Computed values

Formula & Space group & System & Theory & Remark & Result \\
\hline
Mo & Im-3m & cleavage through a sheet of Re on Mo sites in the (100) plane, 2.52 Re per nm² or 1 per 4 primitive cells of the plane, neutral cell, cut between atomic planes 1.58 Å apart & PBEsol on rescaled r2SCAN geometries & not checked against measurements; may be of another magnetic state & relaxed cleavage energy (sum over both faces) 7.11 J m-2 \\
molybdenum monophosphide (MoP) & P-6m2, No. 187 & decohesion between adjacent (10-11) planes, structure type: WC, bulk layer spacing at the cut: 1.75 Å, terminations of the two faces: Mo/P & r2SCAN+rVV10 on r2SCAN geometries & not checked against measurements; r2SCAN probably overstates the clean faces' magnetism & work of cleavage into two relaxed (1×1) surfaces 4.73 J m-2; ideal work of separation W_sep to create two unrelaxed surfaces 5.28 J m-2; maximum traction under rigid separation (estimated at the r2SCAN peak-traction opening) 38.3 GPa \\